First-principles data

RuSi (Pm3̄m, no. 221), in tension along [211], other stresses relaxed | r2SCAN | strain energy at 1% tensile strain: 0.9 meV per atom | strain energy at 2.5% tensile strain: 5.6 meV per atom | strain energy at 5% tensile strain: 22.2 meV per atom
IrAl₃ (P6₃/mmc, no. 194), Na3As-type structure, in shear on (11-20) along [1-100], other stresses relaxed | r2SCAN | deformation energy (18.7% strain in shear): 78.5 meV per atom | deformation energy (19.2% strain in shear): 83.5 meV per atom | deformation energy (19.7% strain in shear): 87.2 meV per atom | deformation energy (20.1% strain in shear): 89.8 meV per atom | deformation energy (21% strain in shear): 93.2 meV per atom
LiF (Fm3̄m, no. 225), in tension along [110], other stresses relaxed | r2SCAN (remark: past the first instability in r2SCAN) | strain energy at 30% tensile strain: 156.3 meV per atom | strain energy at 32.5% tensile strain: 173.5 meV per atom | strain energy at 35% tensile strain: 190.4 meV per atom
Mo (Im3̄m, no. 229), ordered alloy with Ir substituting for 1 of 16 Mo atoms, neutral Mo15Ir cell of symmetry Pm-3m, in tension along [100], other stresses relaxed | r2SCAN | strain energy at 12.5% tensile strain: 193.3 meV per atom | strain energy at 13.8% tensile strain: 221.3 meV per atom | strain energy at 15% tensile strain: 247.6 meV per atom
Al₃Sc (Pm3̄m, no. 221), L12 structure, in tension along [211], other stresses relaxed | r2SCAN | strain energy at 15% tensile strain: 140.2 meV per atom
GaSb (F4̄3m, no. 216), in tension along [221], other stresses relaxed | r2SCAN | strain energy at 1% tensile strain: 0.9 meV per atom | strain energy at 2.5% tensile strain: 5.2 meV per atom | strain energy at 5% tensile strain: 19.9 meV per atom | strain energy at 7.5% tensile strain: 42.7 meV per atom | strain energy at 10% tensile strain: 72.0 meV per atom | strain energy at 12.5% tensile strain: 106.6 meV per atom
ScN (Fm3̄m, no. 225), in shear on (111) along [11-2], other stresses relaxed | r2SCAN | deformation energy (1.4% strain in shear): 1.1 meV per atom | deformation energy (3.5% strain in shear): 7.1 meV per atom | deformation energy (7% strain in shear): 28.5 meV per atom
PtAl2 (Fm-3m), fluorite-type structure, in compression along [110], other stresses relaxed | r2SCAN (remark: past the first instability in r2SCAN) | elastic strain energy per atom under a compressive strain of 6%: 16.9 meV per atom | elastic strain energy per atom under a compressive strain of 7%: 21.5 meV per atom | elastic strain energy per atom under a compressive strain of 7.5%: 23.8 meV per atom | elastic strain energy per atom under a compressive strain of 8%: 26.0 meV per atom